Computed values

La2Rh4FeAs3 (P-4m2, no. 115) by HSE03 → calculated band gap 0.00 eV
Sr2CaMgCu4Sb4 (C2/m, no. 12), +1% equibiaxial strain in (001) by PBEsol → calculated band gap 0.00 eV
C2HCl5 (Pnma), at 1.5 GPa by LC-ωPBE → calculated band gap 12.25 eV
Bi2SbTe3 (P-3m1, no. 164) by r2SCAN+D3(BJ) → calculated band gap 0.00 eV